First-principles data

## 4H-SiC, Na_Si, on the 2a site with 4 C neighbours at a mean 1.88 Å
DFT (r2SCAN) results
remark: the spin is unsure
no. of unpaired electrons for defect charge +1: 2
no. of unpaired electrons for defect charge 0: 3
no. of unpaired electrons for defect charge -1: 2
no. of unpaired electrons for defect charge -2: 1
no. of unpaired electrons for defect charge -3: 0.0
Na local moment for q = 0 (PAW sphere): 0.05 μB

## MgAl2O4 spinel (Fd-3m), Mo on Al's site
DFT (r2SCAN) results
remark: the spin is unsure
no. of unpaired electrons for defect charge +3: 0.0
no. of unpaired electrons for defect charge +2: 1
no. of unpaired electrons for defect charge +1: 2
no. of unpaired electrons for defect charge 0: 3
no. of unpaired electrons for defect charge -1: 2
Mo local moment for q = +2 (PAW sphere): 0.85 μB

## 2H-MoS2 (P63/mmc), Ge_S
r2SCAN+rVV10 results
remark: the spin is unsure
no. of unpaired electrons for defect charge 0: 2
no. of unpaired electrons for defect charge -1: 1
no. of unpaired electrons for defect charge -2: 0.0
Ge local moment for q = 0 (PAW sphere): 0.36 μB
Ge local moment for q = -1 (PAW sphere): 0.25 μB

## α-Si3N4, Hf_Si, on the 6c site with 4 N neighbours at a mean 1.74 Å
DFT (r2SCAN) results
remark: the spin is unsure
no. of unpaired electrons for defect charge 0: 0.0
no. of unpaired electrons for defect charge -1: 1
no. of unpaired electrons for defect charge -2: 0.0
no. of unpaired electrons for defect charge -3: 1
no. of unpaired electrons for defect charge -4: 0.0
Hf local moment for q = -1 (PAW sphere): 0.35 μB